DFT results

Crystal & Symmetry & Case & Method & Remark & Static dielectric constant ε$_{0}$ & experimental value \\
\hline
B3 beryllium monosulfide & - & - & DFT-PBE & - & 7.3 & - \\
CLYC (caesium lithium yttrium chloride) & - & uniaxial [110] strain of -1% & DFT-PBEsol & - & 10.0 & - \\
alpha-sodium aluminum dioxide & - & - & DFT (r2SCAN) & - & 7.9 & - \\
ordered Al$_{0.5}$Ga$_{1.5}$O$_{3}$ & R3, no. 146 & - & DFT-PBE & - & 14.8 & - \\
ordered AlP$_{0.5}$As$_{0.5}$ & Pmn2$_{1}$, no. 31 & - & DFT-PBEsol & - & 11.1 & - \\
LaLuO$_{3}$ (lanthanum lutetium oxide) & P3m1, no. 156 & +1% biaxial strain parallel to (0001) & DFT-PBEsol & - & 22.0 & unstrained LaLuO3 (perovskite, Pnma): static permittivity = 22 (single crystal) \\
BiIn3O6 & R3 & - & DFT-PBEsol & - & 18.7 & - \\
ordered Ge$_{0.5}$Si$_{2.5}$N$_{4}$ & I$\bar{4}$, no. 82 & (100) biaxial strain, ε$_{∥}$ = +4.5%, ε$_{⊥}$ = 0 & DFT (r2SCAN) & - & 9.7 & - \\
ZrSiO4 & Cmmm & - & DFT-PBEsol & - & 27.9 & ZrSiO4 (zircon, I41/amd): static permittivity = 12 (293 K) \\
ordered Ge$_{0.5}$Si$_{0.5}$O$_{2}$ & Cmmm, no. 65 & +2% biaxial strain parallel to (001) & DFT-PBEsol & - & 14.1 & - \\
CaFCl & P4/nmm, no. 129 & (001) biaxial strain, ε$_{∥}$ = +1.5%, ε$_{⊥}$ = 0 & DFT (LDA) & - & 10.5 & - \\
Al$_{3}$YN$_{4}$ & Cmmm, no. 65 & +3% biaxial strain parallel to (001) & DFT-PBE & - & 188.4 & - \\
B1 calcia & - & - & DFT (LDA) & - & 14.6 & static permittivity = 11.8 (NaCl type) \\
As1 Br3 Ca3 & Pm$\bar{3}$m & in the Ca$_3$AsCl$_3$ lattice & DFT-PBEsol & doubtful & 11.0 & - \\
ordered Mo$_{0.25}$W$_{0.75}$S$_{2}$ & R3m, no. 160 & -0.75% biaxial strain parallel to (0001) & PBE+D3(BJ) & - & 12.1 & - \\
Ga3P2As & P3m1 & - & DFT-PBEsol & doubtful & 13.7 & - \\